Calculations on WOI4 (I4/m) with rVV10 yield a calculated energy gap of 0.00 eV.
Calculations on InSbV6 (Pm-3, cubic) with PET-OMat-S (machine-learned potential) yield an incompressibility of 146 GPa.
With r2SCANh, we obtain for FeLaO6Sr2 (Fm-3m, cubic) (remark: not the ground state) a calculated energy gap of 1.97 eV.
Calculations on Bi6O12W (R-3, rhombohedral) (shear strain of +4.5% between the [1-100] and [11-20] directions) with DFT-r2SCAN yield a calculated energy gap of 2.66 eV.
With DFT-PBEsol, we obtain for C2N4Ta3Ti3 (P3m1, trigonal) a calculated energy gap of 0.00 eV.
Calculations on ScTaB2 (Amm2) with DFT-r2SCAN yield an enthalpy of formation of -0.68 eV atom⁻¹.
Calculations on CdSe2TeZn2 (Cmc21, orthorhombic) with optB86b-vdW yield an enthalpy of formation of -0.54 eV atom⁻¹.
Calculations on SrCa2Ga4 (Immm) (+2.4% biaxial strain in the (001) plane) with DFT-r2SCAN yield a near-Fermi-level density of states (DOS, window half-width ≈ 0.2 eV) of 0.548 states/eV per atom, an E(ε) − E(0) of 7.695 meV per atom and an average of the two in-plane principal stresses (tension taken as positive) of 1.714 GPa.
With DFT (LDA), we obtain for HNaSe (P21/m, monoclinic) a CBM effective mass of 0.26 mₑ.
With DFT-HSE06, we obtain for K2TlInCl8 (I-4) (at 3 GPa) a calculated lowest direct band-gap energy E_dir of 4.004 eV.
With DFT-HSE06, we obtain for CN2NbRu2 (Amm2, orthorhombic) a near-Fermi-level density of states (DOS, window half-width ≈ 0.2 eV) of 0.286 states/eV per atom.
With DFT-PBEsol, we obtain for CGe2Si2Zr (Imm2, orthorhombic) (under biaxial strain of +1.5% in the (100) plane) a near-Fermi-level density of states (DOS, window half-width ≈ 0.2 eV) of 0.324 states/eV per atom and an average of the two in-plane principal stresses (tension taken as positive) of 3.547 GPa.